Simulation summary

When Ir_4 cluster on the clean m-ZrO2(-111) surface (energetically preferred 3D or upright adsorption geometry) is calculated with r2SCAN+rVV10, the shortest Ir-Ir distance in the cluster is 2.39 Å, the min. distance to a surface oxygen atom is 2.10 Å, the cluster net charge from Bader analysis is -0.02 e, the cluster-projected net spin moment, Hirshfeld scheme is 1.7 μB and the binding energy of the cluster to the surface, relative to the free cluster in the same frozen geometry (positive if bound) is 8.01 eV.